First-principles data

Task: estimate the rev-vdW-DF2 result for CsBiF4 (space group #36).
Answer: mean atomic volume 23.2 Å³/atom

Task: estimate the r2SCAN meta-GGA result for CaCd(SeCN)4 (space group #2).
Answer: mean atomic volume 22.3 Å³/atom

Task: estimate the HSE06+D3 result for K2CaGe2Te2O12 (space group #12).
Answer: mean atomic volume 13.1 Å³/atom

Q: What does r2SCAN+rVV10 give for KRuAs (space group #129)?
A: The mean atomic volume is 28.1 Å³/atom.